First-principles data

Q: What does r2SCAN meta-GGA give for Pa$_2$GeAs$_3$ in P$\bar{4}$m2?
A: The Pa-6d N(E$_F$) per eV per Pa atom is 0.21, the Pa-5f N(E$_F$) per eV per Pa atom is 1.02, the Ge-4s N(E$_F$) per eV per Ge atom is 0.016, the Ge-4p N(E$_F$) per eV per Ge atom is 0.35, the As-4s N(E$_F$) per eV per As atom is 0.011 and the As-4p N(E$_F$) per eV per As atom is 0.095.

Task: estimate the r2SCAN meta-GGA result for YPd$_8$Ag$_2$ in C2/m.
Answer: Y-4d N(E$_F$) per eV per Y atom 0.18, Pd-4d N(E$_F$) per eV per Pd atom 0.66 and Ag-4d N(E$_F$) per eV per Ag atom 0.074

Task: estimate the r2SCAN+rVV10 result for La5PS4 in I4/mmm.
Answer: La-5d N(E$_F$) per eV per La atom 0.66, La-4f N(E$_F$) per eV per La atom 0.15, P-3p N(E$_F$) per eV per P atom 0.075 and S-3p N(E$_F$) per eV per S atom 0.057

Q: What does r2SCAN meta-GGA give for LaMg6Cu6 in Immm?
A: The La-5d N(E$_F$) per eV per La atom is 1.87, the La-4f N(E$_F$) per eV per La atom is 0.092 and the Cu-3d N(E$_F$) per eV per Cu atom is 0.10.